Crystal & Symmetry & Case & Theory & Result & experiment \\
\hline
LaPdSn & Imm2, no. 44 & - & r2SCAN & heat of formation -1.0 eV/atom & - \\
B3Na2 & I4/mmm, no. 139 & - & r2SCAN+rVV10 & bulk modulus B0 54 GPa & - \\
Al2B3LaO9 & P321, no. 150 & gap: HSE06, wavelength: 589, thickness: 500 & r2SCAN with independent particles and HSE06's gap & high-frequency dielectric constant ε∞ in the independent-particle approximation 2.98 & - \\
NaLaTi2O6 (sodium lanthanum titanate) & Imm2, no. 44 & - & r2SCAN & net magnetic moment μ 0.0 μ_B/atom & - \\
Hg2S & Cmcm, no. 63 & - & r2SCAN+rVV10 & V/N 25 A^3/atom & - \\
BaNa2Sn & Fm-3m, no. 225 & - & r2SCAN & volumetric mass density 4.08 g/cm³; E_coh per atom 2.27 eV/atom; DOS(EF) 0.08 per eV per atom & - \\
tetragonal spinel manganese(II,III) oxide & - & - & r2SCAN & volumetric mass density 4.88 g/cm³; ΔE vs. competing phases -61 meV/atom; E_coh per atom 5.09 eV/atom & density = 4.856 g/cm³ (hausmannite), cohesive energy = 3226.6 kJ/mol (298.15 K, atomisation enthalpy at 298 K) \\
BrCrF2 & I4_1/amd, no. 141 & - & r2SCAN+U & max. atomic moment 2.42 Bohr magnetons; net magnetization 0.00 T; E(lowest non-FM order) − E(FM) -23 meV per magnetic atom & - \\